DFT results

We ran r2SCAN on hexagonal delafossite ScCuO2 (-1% uniaxial strain along [0001]) and found that its low-frequency dielectric constant is 12.4.

When RbCs2K2F5 (C2/m) is calculated with r2SCAN, the low-frequency dielectric constant is 7.5.

When KCO2H (Cmcm, No. 63) is calculated with r2SCAN, the low-frequency dielectric constant is 5.2.

When Ge2O3 (P21/c, No. 14) is calculated with r2SCAN, the low-frequency dielectric constant is 20.9.

When KAuC2 (P42/mmc, No. 131) is calculated with PBEsol, the low-frequency dielectric constant is 9.6.

When LiAg3TiSe4 (P-43m, No. 215) is calculated with PBEsol, the low-frequency dielectric constant is 11.4.

We ran PBEsol on Ga3BP3As (Amm2, No. 38) (remark: doubtful) and found that its low-frequency dielectric constant is 13.1.

When NaAlSnTeSe3 (P1, No. 1) is calculated with PBEsol, the low-frequency dielectric constant is 9.6.